Simulation summary

formula & symmetry & method & refractive index at long wavelengths & electronic permittivity & refractive index at 589 nm & birefringence at long wavelengths & birefringence at 589 nm & Abbe number \\
\hline
SnY$_2$CaO$_6$ & R3, rhombohedral & r2SCAN shifted to the HSE06 gap & 1.88 & 3.55 & 1.91 & 0.041 & 0.043 & 43 \\
V$_2$SmRb$_3$O$_8$ & P$\bar{3}$m1, trigonal & r2SCAN shifted to the HSE06 gap & 1.82 & 3.31 & 1.86 & 0.052 & 0.055 & 30 \\